{"formula": "monoclinic ZrO2", "sg": "P21/c", "case": "Mg on Zr's site next to N on O's site, charge 0, at a 3-fold site of O, C1 symmetry", "xc": "RPBE at r2SCAN's lattice", "length of the defect's N-O bond [angstrom]": 1.380}
{"formula": "bixbyite In2O3", "sg": "Ia-3", "case": "Ga on In's site next to N on O's site, charge +3, C1 symmetry", "xc": "PBEsol at r2SCAN's lattice", "length of the defect's N-O bond [angstrom]": 1.253}
{"formula": "ordered Hf₀.₅Zr₀.₅O₂", "sg": "Pc", "case": "Ga-N pair (Ga_Hf–N_O), polar o-phase, alternating Hf/Zr (001) layers, q = +1, 3-coordinate O site, defect point group C1", "xc": "DFT-r2SCAN", "length of the defect's N-O bond [angstrom]": 1.390, "total spin magnetic moment [Bohr magnetons]": 1}